DFT results

We ran PBEsol+DMFT on Hf2Pt3Ni3 [Pmmm] and found that its largest paramagnetic-state d-shell local moment at long times is 0.030 Bohr magnetons, its largest instantaneous d-electron local moment is 1.012 Bohr magnetons and its m*/m_band is 1.159.
We ran DFT-HSE06 on MnFe5Ga4 [P4/mmm] (remark: doubtful: the cell isn't fully relaxed) and found that its N(E) within ~0.2 eV of E_F is 0.355 states/eV per atom, its spin polarization near the Fermi level is -31.35 % and its largest on-site spin moment is 3.867 Bohr magnetons.